DFT results

With DFT (r2SCAN), we obtain for selenium-site bismuth (Bi_Se) (site 3 of 3) in Pb₄SnS₂Se₃ in R3m (1 of 12 replaced) a lattice parameter along the a axis of 4.294 Å, a lattice parameter c of 52.98 Å, a ⟨d⟩ from the doped site to its 6 NNs of 3.116 Å and a volume change per atom of 1.151 %.
Calculations on Ti₃TaIn₂ in P4/mmm with DFT (r2SCAN) yield a lattice parameter along the a axis of 3.315 Å and a lattice parameter c of 10.12 Å.
With DFT (PBEsol), we obtain for germanium-site silicon (Si_Ge) in PuGe₃ in Pm3̄m (8.33% Si substitution) (remark: not the ground state) a lattice parameter along the a axis of 4.170 Å, a ⟨d⟩ from the doped site to its 12 NNs of 2.930 Å and a volume change per atom of -0.960 %.
Calculations on silicon-site beryllium (Be_Si) in zircon (ZrSiO₄) (1 of 8 replaced) with DFT (r2SCAN) yield a lattice parameter along the a axis of 6.619 Å, a lattice parameter c of 5.982 Å, a ⟨d⟩ from the doped site to its 4 NNs of 1.616 Å and a volume change per atom of -0.250 %.
Calculations on oxygen-site fluorine (F_O) (site 3 of 3) in CaLa₂ZrO₆ in P2₁/c (1 of 24 replaced) with hybrid DFT (HSE06) yield a lattice parameter along the a axis of 5.810 Å, a lattice parameter b of 5.989 Å, a lattice parameter c of 10.23 Å, a ⟨d⟩ from the doped site to its 4 NNs of 2.458 Å and a volume change per atom of 0.806 %.
Calculations on Br substituting for Te in AgAlSTe in I212121 (1 in 8) with DFT (r2SCAN) yield a lattice parameter along the a axis of 5.974 Å, a lattice parameter b of 6.322 Å, a lattice parameter c of 10.88 Å, a ⟨d⟩ from the doped site to its 4 NNs of 3.099 Å and a volume change per atom of 0.378 %.
Calculations on palladium-site cadmium (Cd_Pd) (site 3 of 3) in YPd₆Cu₆ in C2/m (1 of 12 replaced) with DFT (r2SCAN) yield a lattice parameter along the a axis of 9.891 Å, a lattice parameter b of 8.792 Å, a lattice parameter c of 4.977 Å, a ⟨d⟩ from the doped site to its 14 NNs of 2.884 Å and a volume change per atom of 1.319 %.
With DFT (PBEsol), we obtain for a (100)-cut slab of Ta₂WMo₆ (thickness: approx. 12 Å, indexing: ordered cell) a lattice parameter along the a axis of 4.463 Å, a lattice parameter b of 5.245 Å, a mean nearest-neighbour distance of 2.629 Å and a distance between the outermost atomic planes of 11.02 Å.
With DFT (r2SCAN), we obtain for aluminum-site gallium (Ga_Al) (site 2 of 3) in La₂Ag₃CuAl₄ in P4̄m2 (25% Ga substitution) a lattice parameter along the a axis of 4.422 Å, a lattice parameter c of 10.61 Å, a ⟨d⟩ from the doped site to its 4 NNs of 2.640 Å and a volume change per atom of -0.182 %.
Calculations on Sc₅Ir₆Sn in C2/m with DFT (r2SCAN) yield a lattice parameter along the a axis of 8.040 Å, a lattice parameter b of 13.37 Å and a lattice parameter c of 4.450 Å.
Calculations on WMo₂Al in P4₂/mmc with DFT (r2SCAN) yield a lattice parameter along the a axis of 4.935 Å and a lattice parameter c of 4.997 Å.
With DFT (r2SCAN), we obtain for CaGeTe2 in Pm a lattice parameter along the a axis of 4.530 Å, a lattice parameter b of 4.347 Å and a lattice parameter c of 6.352 Å.
Calculations on scandium-site cadmium (Cd_Sc) (site 2 of 2) in Y₂Sc₄InN₇ in R3̄m (1 of 12 replaced) with DFT (r2SCAN) yield a lattice parameter along the a axis of 3.304 Å, a lattice parameter c of 55.90 Å, a ⟨d⟩ from the doped site to its 6 NNs of 2.437 Å and a volume change per atom of 0.852 %.
With DFT (r2SCAN), we obtain for Sr₂Au₆AgZn in C2/m a lattice parameter along the a axis of 12.76 Å, a lattice parameter b of 5.494 Å and a lattice parameter c of 9.102 Å.
Calculations on iron-site manganese (Mn_Fe) in Sr₂FeNiO₆ in Fm3̄m (1 of 4 replaced) with DFT (r2SCAN) yield a lattice parameter along the a axis of 7.592 Å, a ⟨d⟩ from the doped site to its 6 NNs of 1.899 Å and a volume change per atom of 0.008 %.
Calculations on In₂GaAsSb₂ in I4̄m2 with DFT (r2SCAN) yield a lattice parameter along the a axis of 4.432 Å, a lattice parameter c of 18.83 Å, a crystal density of 5.549 g/cm³, a mean nearest-neighbour distance of 2.672 Å and a closest atom–atom distance of 2.671 Å.